formula	space group	system	functional	remark	result
amorphous InGaZnO$_{4}$ quenched at 3 K/ps	-	O atom (bonded to 1 In, 1 Ga and 2 Zn at 1.98 to 2.23 Å), undefected host, quenched structure no. 1	HSE06 on r²SCAN geometries	such values missed their lab check; a learned potential made the glass	quadrupole coupling C_Q of ¹⁷O -2.33 MHz
amorphous WO3 with 4.1 OH per nm² (a model of tungsten's native oxide)	-	reaction H2 → H* + H*, 1.46 nm² cell, gas at 10 Pa	transition-state theory on HSE06-D3(BJ)//r²SCAN+rVV10	r2SCAN+rVV10 missed its lab check on barriers; one patch of a glass that a learned potential made; with estimated vibrations	log10 of the rate constant of the reaction from the adsorbed state in s⁻¹ (250 °C) -4.3
(0001) graphite surface	-	one impact of a neutral 14 eV Ar atom, approach at 60° from perpendicular, extrapolated incoming path passing two first-layer C atoms at 1.74 and 1.03 Å, target temperature 0 K, depth increasing inward from the highest host atom	r²SCAN molecular dynamics	one trajectory, not a mean	kinetic energy of the projectile (at 43.7 fs) 10.59 eV; kinetic energy of the projectile (at 51.1 fs) 9.74 eV; kinetic energy of the projectile (at 70.3 fs) 9.42 eV; kinetic energy of the projectile (at 89.6 fs) 9.42 eV; kinetic energy of the projectile (at 108.9 fs) 9.46 eV; kinetic energy of the projectile (at 128.1 fs) 9.46 eV
alpha-germanium	-	substitutional Ti impurity, spin state with total moment 0 μB for defect charge 0 and 1 μB for defect charge -1	HSE06	from an extrapolated curve; such barriers missed their lab check, and real ones can be far lower	classical capture barrier from the configuration-coordinate curves (electron capture at charge 0) 1.23 eV
gas-phase abstraction Ru(PhEt)(chd) + OH → Ru(cyclo[CH2CHCHCHCHCH])(PhEt) + H2O	-	PhEt: ethylbenzene, chd: 1,3-cyclohexadiene	r²SCAN-D4//ωB97X-D3(BJ)	the same calculation in ωB97M-V missed its lab check on transition metals' reaction enthalpies	reaction enthalpy at 298 K -133.9 kJ/mol
gaseous SiF2(OiPr)	-	name: difluoro(isopropoxo)silicon	binary-encounter-Bethe (BEB) theory on Hartree-Fock orbitals with an ωB97M-V threshold	not checked against measurements	peak total electron-impact ionization cross section 12.8 Å²; electron energy at the peak of the ionization cross section 90 eV
bare ruthenium(0001)	-	reaction Ru(chd)(CO)3 → C9H7O3Ru* + H* (by C-H scission; Ru(chd)(CO)3 = tricarbonyl(1,3-cyclohexadiene)ruthenium) at a full inhibitor layer of 3-hexyne (bound by hexyne → C6H9* + ½ H2; 3.2 per nm²), less one molecule per cell,, surface cell area 1.57 nm²	rev-vdW-DF2//r²SCAN+rVV10	not checked against measurements	transition-state energy (relative to the separated reactants) 0.90 eV; activation barrier (from the adsorbed state) 1.40 eV; shift of the transition-state energy by the inhibitor (inhibited less uninhibited surface, each at its best site) 3.31 eV
dissociation of adsorbed CH$_{2}$OH into adsorbed HCHO and H on Mo(110)	-	-	optB88-vdW//rev-vdW-DF2	the same calculation in rev-vdW-DF2 missed its lab check	activation barrier from the adsorbed reactant 0.70 eV
Si (silicon)	Fd-3m	S interstitial at the Lomer dislocation, Burgers vector 1/2⟨110⟩, line along ⟨110⟩, glide plane (001), core structure: 5/7 ring, one defect per 15.4 Å of line	dielectric-dependent r²SCAN hybrid on r²SCAN geometries	the same calculation in r2SCAN missed its lab check; the crystal between the cell's cores is strongly sheared	binding energy to the dislocation (positive if they attract, charge 0) 2.92 eV
e + Hf(O)H → H + HfO+ + 2e (dissociative ionization, gas phase)	-	-	B2GP-PLYP-D3(BJ)//ωB97X-D3(BJ)	not checked against measurements	thermochemical threshold energy at 0 K 9.89 eV
H adatom on β-Si$_{3}$N$_{4}$(0001) bearing 6.0 NH$_{2}$ and 6.0 NH groups per nm²	-	surface concentration 0.67E14 cm-2	RPBE-D3//r²SCAN+rVV10	not checked against measurements; a self-trapped state could be lower	adsorption energy (negative if bound) -0.20 eV; adsorption energy (against half a free H2 molecule) 2.09 eV
electron-attachment-induced cleavage of vapor-phase SbOBr into neutral SbBr and the atomic oxygen anion	-	-	PBE0-D3(BJ)//ωB97X-D3(BJ)	not checked against measurements	thermochemical threshold energy at 0 K 2.85 eV
Al$_{5}$W(10-11) slab	P6$_{3}$22	outer planes as cut: Al/Al/Al/Al at depths of 0.0/0.3/0.6/1.0 Å, number 2 by rising energy of 3 such terminations, which differ deeper down	optB88-vdW//rev-vdW-DF2	not checked against measurements	surface energy (at mid-range chemical potentials) 1.4 J/m2
amorphous In-Ga-Zn oxide (In:Ga:Zn = 4:2:3)	-	Zn atom (bonded to 4 O; 3.64 Å from the defect) at an O vacancy holding one H (charge -1; as H on metal; the missing O was bonded to 1 In, 1 Ga and 2 Zn; nearest metals In at 1.4 Å, In at 2.1 Å, In at 2.1 Å, Zn at 3.0 Å and Ga at 3.4 Å)	r²SCAN	not checked against measurements; a learned potential made the glass; metals trap two of the electrons, and in HSE06 such forms are almost never as stable as charge +1; without the cell's charged background, about 0.2 eV higher per unit of positive charge; with the core hole its sign may differ	initial-state Zn 1s binding-energy shift (relative to its element's mean in the defect-free film) 0.14 eV; initial-state Zn 1s binding-energy shift (relative to the same atom without the defect) -0.13 eV
wurtzite AlN	P63mc	interstitial P	r²SCAN	the spin is unsure; a lower state may be missing	unpaired electrons (charge +5) 0.0; unpaired electrons (charge +3) 0.0; unpaired electrons (charge +1) 0.0; unpaired electrons (charge 0) 1; unpaired electrons (charge -1) 0.0; local moment on the P atom (charge 0, in its PAW sphere) 0.30 μB
gaseous SiH(NsBu2)⁺	-	doublet, cation of: (di-sec-butylamido)hydridosilicon	ωB97X-D3(BJ)	-	Si-H distance (center to ligand) 1.492 Å; Si-N distance 1.668 Å; H-Si-N angle 116 degrees